TiIr$_{2}$Ni (#119), on the lattice of TiCo2Ni / DFT-LDA / near-Fermi-level density of states (DOS, window half-width ≈ 0.2 eV) 1.160 states/eV per atom / ⟨v$_{F}$⟩ 2.166 10⁵ m/s / highest spin moment of any atom 0.000 μB
TaCu$_{3}$ (#194) / DFT (PBEsol) / near-Fermi-level density of states (DOS, window half-width ≈ 0.2 eV) 0.801 states/eV per atom
Ti6GaN (R-3) / HSEsol / near-Fermi-level density of states (DOS, window half-width ≈ 0.2 eV) 0.489 states/eV per atom
MgCo$_{2}$BiO$_{6}$ (#146), -3% biaxial strain in the (0001) plane / DFT (r2SCAN) / near-Fermi-level density of states (DOS, window half-width ≈ 0.2 eV) 0.373 states/eV per atom / E$_{strained}$ − E$_{unstrained}$ 22.06 meV/atom / avg. in-plane stress (+ = tension) -11.68 GPa
Ti$_{4}$RuZn (#123) / DFT (r2SCAN) / near-Fermi-level density of states (DOS, window half-width ≈ 0.2 eV) 0.637 states/eV per atom
Ni$_{5}$Ag$_{4}$ (#139), on the lattice of Pd5Ag4 / OFR2 / near-Fermi-level density of states (DOS, window half-width ≈ 0.2 eV) 1.095 states/eV per atom / spin polarization near the Fermi level -64.98 % / highest spin moment of any atom 0.646 μB
Ti$_{3}$Mo$_{5}$ (#123), on the lattice of Ti3Co5 / DFT (PBEsol) / near-Fermi-level density of states (DOS, window half-width ≈ 0.2 eV) 0.764 states/eV per atom / isotropic shear modulus μ (Hill approximation) 108.3 GPa / E$_{Hill}$ 301.4 GPa / elastic constant C$_{11}$ 668.8 GPa / elastic constant C$_{12}$ 330.2 GPa / elastic constant C$_{13}$ 368.1 GPa
TiCo$_{2}$Al$_{5}$ (#139) / r2SCAN+rVV10 / near-Fermi-level density of states (DOS, window half-width ≈ 0.2 eV) 0.445 states/eV per atom